[DFT (PBEsol)] Cd4PbS3Se2 in Imm2, no. 44: lowest optical-branch frequency at the BZ center (negative for an imaginary mode) = 23.10 1/cm, direction-averaged optical dielectric constant = 6.910, direction-averaged n(0) = 2.629
[DFT (r2SCAN)] ScZr4Al in Cmmm: lowest optical-branch frequency at the BZ center (negative for an imaginary mode) = 91.64 1/cm
[DFT (PBEsol)] RbK2ScCl6 in R-3, no. 148, under uniaxial strain of +1.5% in the [11-20] direction, other dimensions fixed: lowest optical-branch frequency at the BZ center (negative for an imaginary mode) = 55.96 1/cm, direction-averaged optical dielectric constant = 2.584, direction-averaged n(0) = 1.607
[vdW-DF2] AgZnCl3 in Cmc21, no. 36: lowest optical-branch frequency at the BZ center (negative for an imaginary mode) = 20.18 1/cm